The initial uptake of pentakis(dimethylamido)tantalum after the inhibitor acetic acid (100 Pa; a full layer wherever it stays) on bare Cu(111) vs. methylated a-SiO<sub>2</sub> as a SiOCH model (2.8 nm⁻² Si-CH<sub>3</sub>, 1.4 nm⁻² OH) (gas-phase precursor at a pressure of 10 Pa) was studied in transition-state theory on r²SCAN+rVV10 (no better than guessing on published processes) (remark: this method missed its lab check on sticking probabilities; first steps on ideal surfaces, not a film's selectivity; one patch of a glass that a learned potential made; the slab may have a lower form; this approach missed its lab check on selectivity; uptake on Cu(111) is rough), where its log10 of the ratio of the uptake rate on Cu(111) to that on SiOCH at 150 °C equals -20.1, its log10 of the ratio of the uptake rate on Cu(111) to that on SiOCH at 250 °C equals -16.2 and its log10 of the ratio of the uptake rate on Cu(111) to that on SiOCH at 350 °C equals -13.6.